{"compound": "fluorinated β-Ga2O3(010), with 2.9 terminal F and 8.7 bridging F per nm²", "system": "surface O atom (bonded to 3 Ga; 1.6 Å below the surface's top heavy atom; one of 4 alike)", "method": "r²SCAN+rVV10", "remark": "the surface is metastable, as it has a lower form", "shortest bond length O-Ga [Å]": 1.87, "longest bond length O-Ga [Å]": 1.93}
{"compound": "bare a-InGaZnO4 surface", "system": "surface O atom (bonded to 3 Ga; 1.5 Å below the surface's top heavy atom)", "method": "r²SCAN+rVV10", "remark": "one small patch, and a learned potential made the glass", "shortest bond length O-Ga [Å]": 1.85, "longest bond length O-Ga [Å]": 1.92}